- MgZn6Ga2 [No. 71]: DFT-r2SCAN Zn 3d orbital occupancy per atom 10, occupied Zn 3d band centre relative to EF -7.93 eV, Ga 4s orbital occupancy per atom 1.6, occupied Ga 4s band centre relative to EF -6.42 eV, Ga 4p orbital occupancy per atom 3.0, occupied Ga 4p band centre relative to EF -4.17 eV
- Mg5CuAu6 [No. 71]: DFT-r2SCAN Cu 3d orbital occupancy per atom 9.8, occupied Cu 3d band centre relative to EF -2.50 eV, Au 5d orbital occupancy per atom 9.8, occupied Au 5d band centre relative to EF -5.05 eV
- C14H8N6S2 [No. 2]: r2SCAN+rVV10 C 2p orbital occupancy per atom 2.7, normalized first moment of the occupied C 2p projected density of states about the VBM -5.18 eV, H 1s orbital occupancy per atom 0.7, normalized first moment of the occupied H 1s projected density of states about the VBM -5.93 eV, N 2p orbital occupancy per atom 3.6, normalized first moment of the occupied N 2p projected density of states about the VBM -3.66 eV
- Ni5RhIn3Sn3 [No. 25]: DFT-r2SCAN In 5p orbital occupancy per atom 2.3, occupied In 5p band centre relative to EF -3.68 eV, Sn 5s orbital occupancy per atom 1.5, occupied Sn 5s band centre relative to EF -7.85 eV, Sn 5p orbital occupancy per atom 2.6, occupied Sn 5p band centre relative to EF -3.72 eV
- AgBi2IrO8 [No. 65]: DFT-r2SCAN Ag 4d orbital occupancy per atom 9.3, occupied Ag 4d band centre relative to EF -3.55 eV, Bi 6s orbital occupancy per atom 1.4, occupied Bi 6s band centre relative to EF -9.24 eV, Bi 6p orbital occupancy per atom 1.1, occupied Bi 6p band centre relative to EF -5.16 eV
- LiMnVF6 [No. 150]: r2SCAN+U Mn 3d orbital occupancy per atom 5.1, normalized first moment of the occupied Mn 3d projected density of states about the VBM -2.04 eV, V 3d orbital occupancy per atom 2.9, normalized first moment of the occupied V 3d projected density of states about the VBM -2.24 eV, F 2p orbital occupancy per atom 5.7, normalized first moment of the occupied F 2p projected density of states about the VBM -4.78 eV
- La3Zn3In2 [No. 63]: DFT-r2SCAN La 5d orbital occupancy per atom 2.4, occupied La 5d band centre relative to EF -1.60 eV, La 4f orbital occupancy per atom 0.1, occupied La 4f band centre relative to EF -1.00 eV, Zn 3d orbital occupancy per atom 9.9, occupied Zn 3d band centre relative to EF -7.13 eV
- NiIrGa2 [No. 123]: DFT-r2SCAN Ga 4p orbital occupancy per atom 2.3, occupied Ga 4p band centre relative to EF -5.17 eV